Calculated properties

With MACE-MPA-0 (machine-learned potential), we obtain for AgGeSb in P63mc, #186 a lowest zone-center optical phonon frequency (negative if imaginary) of 28.44 cm-1.